Computed values

According to HSE06, a Si atom (bonded to 4 C at 1.87 to 1.93 Å; 1.0 Å into the 4H-SiC from the interface) in a stack of 4H-SiC(1-100)/SiO2 interface structure (remark: one small model of the interface) has a ground-state IAO charge of Si of 1.06 e.

At the HSE06 level, a Si atom (bonded to 3 Si at 2.34 to 2.37 Å; 0.0 Å from the defect's centre; 0.3 Å into the Si from the interface) at a Si dangling bond (backed by three Si, a model of the Pb1 centre) (charge -1; 0.3 Å into the Si from the interface) in a stack of nitrided SiO2 layer on (001)-oriented Si (remark: one small model of the interface) shows a ground-state IAO charge of Si of -0.37 e.